Computed values

Li2Fe2S2O8F3 (P1, triclinic) by r²SCAN+U → E_form -2.1 eV atom⁻¹
TiPtBe2 intermetallic (Fm-3m, cubic) by r2SCAN (remark: the magnetic order is undecided) → maximum local moment m_max 0.14 Bohr magnetons, magnetisation μ0M 0.04 T, abs(P(EF)) 84 %, energy gain of the FM state over the most stable alternative spin configuration 2.4 meV per magnetic atom
CrIrF6 (R-3) by r²SCAN+U → average volume per atom 12 Å³/atom
PbIBr (lead bromide iodide) (Pnma, orthorhombic) by PBE → E_form -0.8 eV atom⁻¹
UNiBi2 intermetallic (P4/nmm, tetragonal) by r2SCAN → magnetic moment per atom 0.0 μB/atom
cobalt iron oxide CoFe5O8 (C2/m, monoclinic) by HSE06 → magnetic moment per atom 0.5 μB/atom
Rb2TeBr2F4 (I4/mmm, tetragonal) by DD-r²SCANH with spin-orbit coupling → minimum direct energy gap less the fundamental gap with the dielectric-dependent hybrid DD-r²SCANH 0.00 eV
rubidium sodium lead oxide Rb3NaPbO4 (P-1, triclinic) by r2SCAN → crystallographic density Dx 4.84 g/cc, ΔE vs. competing phases 15 meV atom⁻¹, crystal binding energy relative to isolated atoms 3.32 eV atom⁻¹
ordered Cs0.25Rb0.5K0.25S (Pmm2, orthorhombic) by r²SCAN+rVV10 → calculated energy gap 1.9 eV
CaAgBi intermetallic (P63/mmc, hexagonal) by r2SCAN → average volume per atom 27 Å³/atom
Rb4Sn intermetallic (Im-3m, cubic) by r2SCAN → magnetic moment per atom 0.0 μB/atom
Li5CuAs2 (Pmma) by r²SCAN+rVV10 → crystallographic density Dx 3.39 g/cc, ΔE vs. competing phases 13 meV atom⁻¹, crystal binding energy relative to isolated atoms 2.98 eV atom⁻¹
calcium thorium nitride CaThN2 (I41/amd, tetragonal) by r2SCAN → average volume per atom 17 Å³/atom
sodium magnesium manganese oxide Na5Mg2Mn5O14 (Cmcm, orthorhombic) by r²SCAN+rVV10 → E_form -2.2 eV atom⁻¹
KNi4Se4 (Cmmm), u: 9.5, j: 1.08, double counting: fixed, kelvin: 600 by PBEsol+DMFT at 600 K with U = 9.5 eV, J = 1.08 eV and a fixed double counting, paramagnetic → Eg (DMFT, paramagnetic) 0.0 eV, DMFT quasiparticle mass enhancement m*/mb 1.8, DMFT Sommerfeld coefficient per mole of formula units 50.6 mJ/(mol K²), largest long-time local moment (z component, paramagnetic DMFT) 0.3 Bohr magnetons, largest DMFT instantaneous on-site magnetic moment (z component) 1.09 Bohr magnetons
NaOsAsO6 (P312) by r2SCAN → crystallographic density Dx 5.72 g/cc, crystal binding energy relative to isolated atoms 4.56 eV atom⁻¹
MnP-type platinum silicide by PBE → magnetic moment per atom 0.0 μB/atom
Fe2Mn3O2F8 (Pnnm, orthorhombic) by r²SCAN+U → crystallographic density Dx 4.18 g/cc, ΔE vs. competing phases 14 meV atom⁻¹
Bi4GeTe7 (P-3m1, trigonal) by vdW-DF-cx → magnetic moment per atom 0.0 μB/atom
cesium neptunium oxide CsNpO4 (Cmcm, orthorhombic), nonmagnetic calculation by PBE → average volume per atom 21 Å³/atom
cesium iron antimonide CsFe4Sb12 (Im-3, cubic), double counting: fixed, kelvin: 600 by PBEsol+DMFT at 600 K with a fixed double counting → percentage of magnetic-ion-derived states at the poorer edge of the DMFT gap Eg, reported as 0 if Eg is zero or set by a wide band 0.0 %
K2CoCrS4 (C2) by r2SCAN → average volume per atom 25 Å³/atom
LaCuGa2 intermetallic (Cmcm, orthorhombic) by r²SCAN+rVV10 → crystallographic density Dx 7.07 g/cc, ΔE vs. competing phases 15 meV atom⁻¹, crystal binding energy relative to isolated atoms 4.21 eV atom⁻¹, density of states at the Fermi level 0.56 per eV per atom
rubidium tin telluride Rb2SnTe3 (C2/m, monoclinic) by r2SCAN → calculated energy gap 1.0 eV